{"compound": "calcium fluosilicate (CaSiF6)", "space_group": "R-3", "system": "(01-12) slab", "method": "r²SCAN", "ionization potential (IP) [eV]": 9.5}
{"compound": "copper palladium oxide (Cu4PdO5)", "space_group": "C2/c", "system": "(510) slab", "method": "r²SCAN", "ionization potential (IP) [eV]": 5.4}
{"compound": "Be4N4Si(010)", "space_group": "Cm", "method": "r²SCAN", "ionization potential (IP) [eV]": 6.2}
{"compound": "francium cesium platinum antimonide (FrCsPtSb2)", "space_group": "Cmcm", "system": "(010) slab", "method": "r2SCAN+rVV10", "ionization potential (IP) [eV]": 2.4}
{"compound": "AgSbTe", "space_group": "P2/c", "system": "(100) surface", "method": "r2SCAN+rVV10", "ionization potential (IP) [eV]": 4.6}
{"compound": "Sc2CSe", "space_group": "R-3m", "system": "(10-14) surface", "method": "r²SCAN", "ionization potential (IP) [eV]": 4.1}
{"compound": "BaCa2F4HMnP(11-20)", "space_group": "R3m", "method": "r²SCAN", "ionization potential (IP) [eV]": 3.2}
{"compound": "HBO2", "space_group": "Pca21", "system": "(210) surface", "method": "r2SCAN+rVV10", "ionization potential (IP) [eV]": 8.5}
{"compound": "AlAs2GaSeZn(11-20)", "space_group": "P3m1", "method": "r²SCAN", "ionization potential (IP) [eV]": 5.5}
{"compound": "BaY2MnHPO2F2", "space_group": "R3m", "system": "(11-20) surface", "method": "r²SCAN", "ionization potential (IP) [eV]": 3.4}
{"compound": "FNSn2Sr6(111)", "space_group": "Fm-3m", "method": "r2SCAN+rVV10", "ionization potential (IP) [eV]": 3.0}
{"compound": "strontium cadmium iodide (SrCdI4)", "space_group": "Cmcm", "system": "(110) slab", "method": "r²SCAN", "ionization potential (IP) [eV]": 6.8}
{"compound": "InMo3F12", "space_group": "R-3", "system": "(0001) surface", "method": "r²SCAN", "ionization potential (IP) [eV]": 5.5}
{"compound": "MnTlAs", "space_group": "P4/nmm", "system": "(001) surface", "method": "r²SCAN", "ionization potential (IP) [eV]": 3.4}
{"compound": "melilite-type Be2O7SiY2(100)", "method": "r²SCAN", "ionization potential (IP) [eV]": 6.0}
{"compound": "Cs3CaInSn3 intermetallic", "space_group": "Pnma", "system": "(001) slab", "method": "r²SCAN", "ionization potential (IP) [eV]": 2.4}